[r2SCAN+rVV10] K3Mg3Al5Ir4O24 (P312): density = 4.35 g/cm³, cohesive energy = 5.19 eV/atom
[GGA-PBEsol] Al3Cr3C (Fd-3m): density = 5.14 g/cm³, energy above competing phases = 196 meV/atom, states at Fermi level = 0.66 per eV per atom